DFT results

When potassium thallium neptunium telluride (KTl3Np2Te6) (C2/m) is calculated with r2SCAN+rVV10, the absolute value of the spin moment μS at the Np site (SOC included) is 3.47 μB.
We ran r2SCAN+rVV10 on Cs2LiInBi2 intermetallic (Ibam) and found that its enthalpy of formation is -0.6 eV atom⁻¹.
When calcium copper silver germanide (CaCuAgGe2) (I-4m2) is calculated with r2SCAN meta-GGA, the interband ε2 at 3 eV is 13 and the interband ε2 at 5 eV is 7.0.
We ran r2SCAN+rVV10 on europium manganese antimonide (EuMn2Sb2) (P-3m1) and found that its interband ε2 at 3 eV is 12 and its interband ε2 at 5 eV is 8.5.
We ran r2SCAN meta-GGA on RbLiBi2Mo4O16 (C2/c) and found that its a-axis hole mass mh,a is 0.99 mₑ, its hole eff. mass (b direction) is 2.5 mₑ and its out-of-plane hole effective mass (⊥ ab) is 26 mₑ.
When indium vanadium oxide (In2VO5) (Pna2_1) is calculated with r2SCAN+U, the me* is 3.80 mₑ.
We ran r2SCAN+rVV10 on bismuth aluminum selenide (BiAlSe2) (R-3m) and found that its avg. Bader vol. (Bi) is 33.7 Å³, its avg. Bader vol. (Al) is 5.2 Å³ and its avg. Bader vol. (Se) is 30.1 Å³.
We ran HSE06 hybrid DFT on cobalt scandium oxide (CoSc2O4) (Fd-3m) and found that its calculated bandgap energy is 4.8 eV.
We ran r2SCAN + spin-orbit coupling on ZrSnSe3 (C2/m) and found that its energy separation of the spin-split valence bands is 0.00 meV, its valence-band spin-splitting coefficient α is 0.00 eV Å, its spin-orbit-induced spin splitting in the conduction band is 0.00 meV and its CB spin-splitting coefficient α is 0.00 eV Å.
When La2Pt3CuZn4 intermetallic (P-4m2) is calculated with r2SCAN meta-GGA, the bare Drude plasma energy is 4.47 eV, the unscreened plasma energy (minimum over polarisation directions) is 3.73 eV, the lowest plasmon energy is 11.82 eV, the plasmonic quality factor −ε1/ε2 at 633 nm is 0.71, the αs (opaque sample) is 36 % and the visible light transmission (VLT) through a 10 nm film is 37 %.
We ran r2SCAN meta-GGA on La5Pd5Pt2 intermetallic (C2/m) and found that its bare Drude plasma energy is 2.80 eV, its unscreened plasma energy (minimum over polarisation directions) is 2.49 eV, its lowest plasmon energy is 10.19 eV, its αs (opaque sample) is 47 %, its visible light transmission (VLT) through a 10 nm film is 33 % and its hyperbolic window width is 0.00 eV.
When YbCd2 intermetallic (P6_3/mmc) is calculated with r2SCAN meta-GGA, the interband ε2 at 0.5 eV is 116, the interband ε2 at 0.75 eV is 68, the interband ε2 at 1 eV is 44, the interband ε2 at 1.25 eV is 35, the interband ε2 at 1.5 eV is 27 and the interband ε2 at 2 eV is 14.
We ran r2SCAN meta-GGA on Y3CuGe3 (C2/m) and found that its Y 4d partial density of states at the Fermi level per eV per Y atom is 0.53, its Cu 3d partial density of states at the Fermi level per eV per Cu atom is 0.078, its Ge 4s partial density of states at the Fermi level per eV per Ge atom is 0.012 and its Ge 4p partial density of states at the Fermi level per eV per Ge atom is 0.16.
When TaV2Al intermetallic (P4/mmm) is calculated with r2SCAN meta-GGA, the abs. cross section per particle volume (small sphere in water, 400–700 nm) is 10 μm²/μm³ and the abs. cross section per particle volume (small sphere in water, 700–1350 nm) is 3.3 μm²/μm³.
We ran r2SCAN+rVV10 on Ag3Bi2GeTe6 (C2/m) and found that its enthalpy of formation is -0.1 eV atom⁻¹.
When indium tin sulfide (In4SnS4) (Pa-3) is calculated with r2SCAN+rVV10, the me* is 0.20 mₑ.
We ran r2SCAN meta-GGA on scandium gallium aluminum carbide (Sc2GaAlC) (P4/mmm) and found that its abs. cross section per particle volume (small sphere in water, 400–700 nm) is 14 μm²/μm³ and its abs. cross section per particle volume (small sphere in water, 700–1350 nm) is 4.7 μm²/μm³.
When CaLa2Ni8Pt intermetallic (R-3m) is calculated with r2SCAN meta-GGA, the ρλ along the worst axis is 27.0 ×10⁻¹⁶ Ω m² and the spin polarization of the current is -14 %.
We ran HSE06 hybrid DFT on EuRhO3 (Pnma) and found that its calculated direct band gap is 1.86 eV.
We ran HSE06 hybrid DFT on Sr2CaBi2 intermetallic (Ibam) and found that its calculated bandgap energy is 1.0 eV.
We ran r2SCAN+rVV10 on Sr6As3O2 (I4/mmm) and found that its enthalpy of formation is -1.9 eV atom⁻¹.
We ran r2SCAN meta-GGA on IrSi4P4 (P1) and found that its mean atomic volume is 17 Å^3/atom.
When ordered Rb0.75K0.25Br (Pm-3m) is calculated with r2SCAN+rVV10 shifted to the HSE06 gap, the direct absorption edge (α = 10 μm⁻¹) is 6.32 eV, the direct contribution to the absorption coefficient at 589 nm is 0.00 per μm and the η_max of an ideal 0.5 μm thick solar cell (direct transitions only) is 0.0 %.
We ran r2SCAN meta-GGA on La7Ni3 intermetallic (P6_3mc) and found that its ρλ along the worst axis is 36.8 ×10⁻¹⁶ Ω m².